{"formula": "GaAs", "case": "Mg-vacancy pair (Mg_Ga–V_Ga), charge -2", "xc": "r2SCAN", "remark": "such values missed their lab check; one k-point can split like atoms by about 0.3 eV", "initial-state As 3d binding-energy shift from the perfect crystal (one atom 1.5 Å from the defect's centre) [eV]": -0.26, "initial-state As 3d binding-energy shift from the perfect crystal (mean over 2 atoms 2.9 Å from the defect's centre) [eV]": -1.15, "initial-state As 3d binding-energy shift from the perfect crystal (mean over 2 atoms 3.3 Å from the defect's centre) [eV]": -0.95, "initial-state As 3d binding-energy shift from the perfect crystal (one atom 3.7 Å from the defect's centre) [eV]": 0.17, "initial-state As 3d binding-energy shift from the perfect crystal (one atom 4.3 Å from the defect's centre) [eV]": -0.69}